DFT results

Task: estimate the r2SCAN ΔSCF on r2SCAN+rVV10 geometries result for a surface O atom (bonded to H and Si, and to Hf of the adsorbate; level with the adsorbate-free surface's top heavy atom) beside the adsorbed product of the step Hf-O-H* + SiCl4 → Hf-O-SiCl3* + HCl (earlier: HfCl4 binds at O-H and loses Cl as HCl, then H2O replaces the grafted group's Cl with OH, releasing HCl (three times)) on α-cristobalite SiO2(101) with 4.9 single silanols per nm² (coverage 0.61 per nm²) (remark: its lab check passed, but had no case like this; the product may have lower forms).
Answer: O 1s binding energy (referenced to the vacuum level of the adsorbate-free surface, calibrated to one measured line) 539.77 eV, ΔEB(O 1s) relative to the substrate line 1.79 eV, initial-state O 1s chemical shift referenced to the substrate signal 1.50 eV and final-state (screening) contribution to the O 1s binding energy shift from the substrate line 0.29 eV

Q: What does HSE06 ΔSCF on r2SCAN+rVV10 geometries give for a surface O atom (bonded to 2 Hf, and to Hf of the adsorbate; 0.1 Å below the adsorbate-free surface's top heavy atom; O-Hf 2.05 to 2.15 Å, O-adsorbate Hf 2.03 Å; one of 2 alike) beside the adsorbed product of the step O-H* + O-Hf(NEtMe)3* → (O)2Hf(NEtMe)2* + HNEtMe (earlier: Hf(NEtMe)4 binds at O-H and loses NEtMe as HNEtMe) on hydroxyl-covered monoclinic HfO2(001) with a bridging OH density of 7.6 × 10¹⁴ cm⁻² (0.95 nm⁻² coverage) (remark: its lab check passed, but had no case like this; the product may have lower forms)?
A: The O 1s binding energy (referenced to the vacuum level of the adsorbate-free surface, calibrated to one measured line) is 535.07 eV and the ΔEB(O 1s) relative to the substrate line is -0.24 eV.

Q: What does r2SCAN ΔSCF on r2SCAN+rVV10 geometries give for a surface O atom (bonded to 3 Al, and to Ti of the adsorbate; 0.1 Å below the adsorbate-free surface's top heavy atom; O-Al 1.79 to 1.98 Å, O-adsorbate Ti 2.19 Å) beside intact adsorbed TiCl4 on clean α-Al2O3(0001) slab (0.73 nm⁻² coverage) (remark: its lab check passed, but had no case like this; partly dissociated, with a bond stretched by over 18%)?
A: The O 1s binding energy (referenced to the vacuum level of the adsorbate-free surface, calibrated to one measured line) is 536.04 eV, the ΔEB(O 1s) relative to the substrate line is 0.71 eV, the initial-state O 1s chemical shift referenced to the substrate signal is 0.92 eV and the final-state (screening) contribution to the O 1s binding energy shift from the substrate line is -0.21 eV.

Task: estimate the r2SCAN ΔSCF on r2SCAN+rVV10 geometries result for an O atom (bonded to C) of intact adsorbed CO2 on (2×2)-O_hcp/Ru(0001) at θ_O = 0.25 (0.99 nm⁻² coverage).
Answer: EB(O 1s) (EF = 0, calibrated to one experimental line) 534.20 eV